Computed values

SiTe2, two-dimensional structure by DFT (LDA) -> work function 4.96 eV